We ran r2SCAN+rVV10 on monoclinic Tl₂ThSn₂Te₅ (space group C2/m) (remark: without LO-TO splitting) and found that its highest zone-center phonon frequency is 140 cm⁻¹. When tetragonal Rb₃NbTe₄ (space group P4̄2₁c) is calculated with r2SCAN+rVV10 (remark: without LO-TO splitting), the highest zone-center phonon frequency is 263 cm⁻¹. We ran r2SCAN meta-GGA on cubic Sc₃Ga₃Al₂O₁₂ (space group Ia3̄d) (remark: without LO-TO splitting) and found that its highest zone-center phonon frequency is 824 cm⁻¹. We ran r2SCAN meta-GGA on hexagonal Dy₃CuGeSe₇ (space group P6₃) (remark: without LO-TO splitting) and found that its highest zone-center phonon frequency is 299 cm⁻¹. When Ruddlesden-Popper Sr₂ZrO₄ is calculated with r2SCAN+rVV10 (remark: without LO-TO splitting), the highest zone-center phonon frequency is 607 cm⁻¹. When Ca2ZnP2 (space group Pmmn) is calculated with r2SCAN meta-GGA (remark: without LO-TO splitting), the highest zone-center phonon frequency is 343 cm⁻¹. We ran r2SCAN meta-GGA on LuGeF7 (space group P212121) (remark: without LO-TO splitting) and found that its highest zone-center phonon frequency is 677 cm⁻¹. When monoclinic ordered Ba₀.₅Sr₀.₅MgS₂ (space group Cm) is calculated with r2SCAN+rVV10 (remark: without LO-TO splitting), the highest zone-center phonon frequency is 408 cm⁻¹.